Computed values

Calculations on AgCoO4P (P-1) with r2SCAN+U yield a VB1–VB2 splitting in the spin channel of the VBM of 0.05 eV. Calculations on Mg30ZnCrO32 (magnesium zinc chromium oxide) (P4/mmm) with r2SCAN+U yield a VB1–VB2 splitting in the spin channel of the VBM of 1.73 eV. Calculations on KAgYCl6 (C2) with r2SCAN+rVV10 yield a VB1–VB2 splitting in the spin channel of the VBM of 0.14 eV. With r2SCAN+rVV10, we obtain for CsPu2Br6 (cesium plutonium bromide) (C2/m) a VB1–VB2 splitting in the spin channel of the VBM of 0.39 eV. With r2SCAN+rVV10, we obtain for KCuUTe3 (potassium copper uranium telluride) (Cmcm) a VB1–VB2 splitting in the spin channel of the VBM of 0.01 eV. Calculations on KNpCl5 (C2/c) with r2SCAN+rVV10 yield a VB1–VB2 splitting in the spin channel of the VBM of 0.18 eV. With r2SCAN+rVV10, we obtain for Tl2Ag2PuTe4 (thallium silver plutonium telluride) (C2/m) a VB1–VB2 splitting in the spin channel of the VBM of 0.03 eV. Calculations on LaUMoO6 (lanthanum uranium molybdenum oxide) (P-31c) with r2SCAN+U yield a VB1–VB2 splitting in the spin channel of the VBM of 0.00 eV. With r2SCAN+U+rVV10, we obtain for K2AgMnBr5 (Cmc21) a VB1–VB2 splitting in the spin channel of the VBM of 0.00 eV. With r2SCAN+rVV10, we obtain for Li3La2NpSe6 (C2/m) a VB1–VB2 splitting in the spin channel of the VBM of 0.00 eV. Calculations on AgOsF6 (R-3) with DFT (r2SCAN) yield a VB1–VB2 splitting in the spin channel of the VBM of 0.05 eV. Calculations on copper molybdate-III with DFT (r2SCAN) yield a VB1–VB2 splitting in the spin channel of the VBM of 0.14 eV.